First-principles data

- CuPt-ordered InGaAs2 (space group R3m), Si_Ga, 1 in 7: PBE+D3(BJ) (remark: doubtful: it includes the strain energy of another functional's geometry) substitution energy E_sub 1.35 eV
- TiMo3S8 (space group P-6m2), W substituting for Mo (site 1 of 2), 1 in 12: vdW-DF-cx (remark: doubtful: it includes the strain energy of another functional's geometry) substitution energy E_sub 0.22 eV